1. amorphous Al₂O₃ with 7.2×10¹⁴ OH/cm², reaction Mo(CO)6 → Mo(CO)5* + CO at a full inhibitor layer of acetic acid (bound by AcOH + OH* → C2H3O2* + H2O; 5.4 per nm²), 1.11 nm² cell, gas at 10 Pa: transition-state theory on ωB97M-V//r2SCAN+rVV10 (remark: not checked against measurements; a surface atom is drawn up, over an unknown barrier; an unconfirmed saddle; one patch of a glass that a learned potential made; the reference layer relaxed to a lower form; the slab has a lower form; with estimated vibrations) log10 of the rate constant of the reaction from the adsorbed state in s⁻¹ (250 °C) -11.9
2. H-transfer step from adsorbed SiH₂OH to the Ru(101̄1) surface, SiH₂OH* → SiHOH* + H*: RPBE//rev-vdW-DF2 (remark: not checked against measurements) reaction energy (each species adsorbed separately) -0.30 eV
3. Mo((CH3)3CNH)N adsorbed on Mo/N-terminated β-Mo2N(001): rev-vdW-DF2 shortest bond from adsorbate Mo to surface Mo 2.64 Å, shortest bond from adsorbate N to surface Mo 1.97 Å, longest C-C bond length within the adsorbate 1.54 Å, longest Mo-N bond length within the adsorbate 2.16 Å, C-N bond length within the adsorbate 1.50 Å
4. amorphous indium gallium zinc oxide with an atomic ratio of In:Ga:Zn = 1:3:2, Ga atom (bonded to 4 O; 3.69 Å from the defect) at an O vacancy holding one H (charge +1; as H on metal; the missing O was bonded to 2 Ga and 1 Zn; nearest metals Ga at 1.9 Å, Zn at 1.9 Å, Ga at 2.4 Å, Ga at 3.7 Å and Zn at 3.9 Å): HSE06 on r2SCAN geometries (remark: such values missed their lab check; a learned potential made the glass) quadrupole coupling C_Q of ⁷¹Ga -25.7 MHz
5. cyclo-CH₂CH₂CH₂CH₂CH₂CH₂CHCH adsorbed on Rh(211): rev-vdW-DF2 (remark: this method missed its lab check on binding energies) harmonic free energy of adsorption at 10 Pa (200 °C) -0.74 eV, harmonic free energy of adsorption at 10 Pa (300 °C) -0.46 eV, harmonic free energy of adsorption at 10 Pa (400 °C) -0.18 eV
6. formation of trigonal-bipyramidal [Cd(OH)(H₂O)₄]⁺(aq) from octahedral [Cd(OH)(H₂O)₅]⁺(aq) (both singlets), balanced by liquid water: ωB97M-V/SMD//B3LYP-D4 with no outer waters (remark: not checked against measurements) standard Gibbs energy change at 25 °C 0.4 kJ/mol
7. the 180° domain wall on (11-20) in wurtzite ZnO, the armchair inversion boundary, at +1% biaxial strain across the polar axis: r2SCAN+rVV10 mean bond length of Zn (inside a domain) 1.974 Å, mean bond length of Zn (at the wall) 1.973 Å, mean bond length of Zn (at the moving wall's transition state) 1.988 Å
8. orthorhombic LuNi [Pnma], r2SCAN structure, axes b < c < a: PBEsol product ρλ of resistivity and mean free path (constant mean free path, along a) 12.7 ×10⁻¹⁶ Ω m², product ρλ of resistivity and mean free path (constant mean free path, along b) 10.2 ×10⁻¹⁶ Ω m², product ρλ of resistivity and mean free path (constant mean free path, along c) 23.3 ×10⁻¹⁶ Ω m², product ρλ of resistivity and mean free path (constant mean free path, from the conductivity's mean over directions) 13.7 ×10⁻¹⁶ Ω m²
9. elementary step *AlH₂(N(CH₃)₂) → *AlH₂ + *N(CH₃)₂ on the Al termination of Al₃Ta(110): harmonic transition-state theory on RPBE//rev-vdW-DF2 log10 of the forward rate constant in s⁻¹ (200 °C) 3.7, log10 of the forward rate constant in s⁻¹ (300 °C) 5.4, log10 of the forward rate constant in s⁻¹ (400 °C) 6.6, log10 of the backward rate constant in s⁻¹ (300 °C, per site at unit coverages) 8.9, log10 of the reaction probability per collision from the gas (300 °C) -0.2
10. anatase cell of 8 TiO₂ units with 2 Y and 1 W occupying Ti positions, lowest arrangement found, stress-free, space group P1, the ideal anatase cell's axes a ≤ b, single domain at 0 K and fixed strain: LDA (remark: the same calculation in r2SCAN+rVV10 missed its lab check; the anatase cell is partly reconstructed; a very soft mode makes the permittivity uncertain along one axis; functionals disagree over twofold along one direction; the cell is polar, so this may be a frozen ferroelectric's response) lowest principal static permittivity 15.7, middle principal static permittivity 28.0, highest principal static permittivity 211
11. α-cristobalite SiO₂(101) surface with 4.9 single silanols/nm², etch step (*O)3SiF + HBr(g) → (*O)2SiBrF + *OH (HBr breaking the Si-O back bond), 1.63 nm² cell: HSE06-D3(BJ)//r2SCAN+rVV10 with a CCSD(T) cluster correction (remark: r2SCAN+rVV10 missed its lab check on barriers) activation barrier (from the adsorbed state) 1.58 eV, transition-state energy (relative to the separated reactants) 1.24 eV, reverse barrier 0.23 eV
12. gas-phase dissociative electron attachment e⁻ + PhNMe2 → C7H8N (SMILES C[N]c1ccccc1) + CH3⁻, parent molecule: N,N-dimethylaniline: r2SCAN-D4//ωB97X-D3(BJ) (remark: not checked against measurements) thermochemical threshold energy at 0 K 2.74 eV
13. monoclinic (P21/c) Hf0.5Zr0.5O2 with Ga on 6.25% of the cation sites and compensating vacancies on 1.56% of the O sites, clamped to the polar phase's (111) plane at +3% biaxial strain, in its own lowest orientation, one quasi-random Hf15Zr15Ga2O63 cell: HSE06 on r2SCAN+rVV10 geometries (remark: not checked against measurements) calculated band gap (counting any defect levels) 5.40 eV
14. free-standing HfO₂ slab (parent phase: polar orthorhombic Pca21, orientation: (010), cation layers: 6), polar axis c, with 2 × (O replaced by NH) on each face per 26 Å² cell: r2SCAN+rVV10 (remark: not checked against measurements) mean cation Bader charge in cation layer 1 (counted from the surface, mean of both faces) 2.52 e, mean cation Bader charge in cation layer 2 (counted from the surface, mean of both faces) 2.63 e, mean cation Bader charge in cation layer 3 (counted from the surface, mean of both faces) 2.66 e
15. a-SiCN:H (39 at.% H, Si₃₆N₂₂C₂₈H₅₄), reaction Si-N + NH3 → Si-NH2 + H-N of one molecule with one Si-N bond, at one 1.77 Å bond picked for a low transition state, with the attacked Si bonded to 2 N and 2 C, and the leaving N to 1 H and 2 Si at angles of 116° and 118° to the bond: rev-vdW-DF2 on r2SCAN+rVV10 geometries (remark: not checked against measurements; the glass is a bond-switching model) energy of the molecule beside the bond before it reacts (relative to the free gas and the empty glass) -0.45 eV
16. Ir_Mo defect in a free-standing 2H-MoS₂ monolayer: dielectric-dependent range-separated hybrid r2SCAN (remark: such values missed their lab check) transition level above valence band (0/-1) 2.00 eV, transition level below conduction band (0/-1) 0.75 eV, transition level relative to the vacuum level (0/-1) -4.66 eV